Computed values

monoclinic Tl2Co3Br8 (C2/m) / hybrid DFT (HSE06) / computed smallest direct band-gap energy Eg,dir 3.19 eV / computed band gap with SOC 3.03 eV
RbPO3 (Cmcm) / r2SCAN + spin-orbit coupling / band gap Eg including spin-orbit coupling (r2SCAN) 5.27 eV